Q: What does r2SCAN meta-GGA give for Y2ScZn6Al6 (Fmmm) (+1.2% uniaxial strain parallel to [001])?
A: The first-shell Y bond distance (max.) is 3.409 Å and the avg. transverse strain εT is -0.272 %.

Task: estimate the rVV10 result for CSe2 (P4_2/mnm).
Answer: cell volume per atom 29.1 Å³ per atom